At the MACE-MPA-0+D3(BJ) (machine-learned potential) level, Sn2ZrS6 (space group P-3m1) shows a volume of 22 Å3/atom.
According to PET-OMat-S (machine-learned potential), CrIn2TiO6 (space group P-6m2) has a volume of 12 Å3/atom.
According to PET-OMat-S (machine-learned potential), GeSiC2 (space group P3m1) has a volume of 11 Å3/atom.
At the DFT (PBEsol) level, GaVCGe (space group P3m1) (at 3 GPa) shows a volume of 15 Å3/atom.